Within PBE, B20 NiSi [P2₁3] (+3% uniaxial strain along [110]) is found to have a density of states within about 0.2 eV of the Fermi level of 0.329 states/eV per atom, an energy relative to the unstrained cell of 3.597 meV/atom and a uniaxial stress, positive in tension of 2.496 GPa.
MgI₂ [P4₂/nmc] was studied in rVV10, where its shear modulus (Hill average) equals 6.32 GPa, its Young's modulus (Hill average) equals 16.67 GPa, its elastic constant C11 equals 33.31 GPa, its elastic constant C12 equals 4.59 GPa and its elastic constant C13 equals 11.55 GPa.